Calculated properties

Crystal & Case & Functional & Remark & Result \\
\hline
bulk BP (F-43m) in which 1.56% of the phosphorus sites are occupied by selenium (impurity density 6.7×10²⁰ cm⁻³) & neutral dopants in a periodic supercell, undoped r2SCAN lattice parameters, without SOC & HSE06 on r2SCAN geometries & this method missed its lab check & optical effective mass (undoped host with as many electrons in rigid bands) 0.371 m_e; unscreened plasma energy (undoped host with as many electrons in rigid bands) 1.58 eV \\
BAs (space group F-43m) doped with Si to 2.3×10²¹ cm⁻³ (6.25% substitution of As) & neutral dopants in a periodic supercell, undoped r2SCAN lattice parameters, without SOC & LAK on r2SCAN geometries & the same calculation in HSE06 missed its lab check & optical effective mass (undoped host with as many holes in rigid bands) 0.388 m_e; unscreened plasma energy (undoped host with as many holes in rigid bands) 2.85 eV \\
bulk SiGe (F-43m) in which 1.56% of the germanium sites are occupied by vanadium (impurity density 3.7×10²⁰ cm⁻³) & ordered alloy, periodically repeated neutral dopants, lattice constants fixed at the undoped r2SCAN values, no SOC & LAK on r2SCAN geometries & the same calculation in HSE06 missed its lab check & optical effective mass (undoped host with as many holes in rigid bands) 0.314 m_e; unscreened plasma energy (undoped host with as many holes in rigid bands) 1.27 eV \\
2H-WS2 (P63/mmc) with N on 1% of the S sites (3.7×10²⁰ cm⁻³) & bulk layered crystal, periodic array of neutral dopants, at the undoped r2SCAN+rVV10 lattice, no spin-orbit coupling & r2SCAN on r2SCAN+rVV10 geometries & the same calculation in HSE06 missed its lab check & optical effective mass (undoped host with as many holes in rigid bands) 0.712 m_e; unscreened plasma energy (undoped host with as many holes in rigid bands) 0.844 eV \\